cyclo[CH2CH2CHCHCH] adsorbed on Ir(111); r²SCAN+rVV10//rev-vdW-DF2 (remark: the same calculation in rev-vdW-DF2 missed its lab check); formation energy referenced to gas-phase CH₄ and H₂ 3.92 eV
CHCHCHC adsorbed on the Al/Ni termination of NiAl(110); r²SCAN+rVV10//rev-vdW-DF2 (remark: the same calculation in rev-vdW-DF2 missed its lab check); formation energy referenced to gas-phase CH₄ and H₂ 5.76 eV
CF₂CCHC(CF₂)O adspecies on the Al termination of CuAl₂(001) (theta phase); RPBE//rev-vdW-DF2 (remark: the same calculation in rev-vdW-DF2 missed its lab check; some starts fell apart, so it may be short-lived); E_f (vs. H₂O(g), CH₄(g), HF(g), H₂(g)) 9.69 eV
NBN adsorbate on Mo(110); rev-vdW-DF2 (remark: this method missed its lab check); formation energy relative to NH₃(g), BH₃(g) and H₂(g) -3.15 eV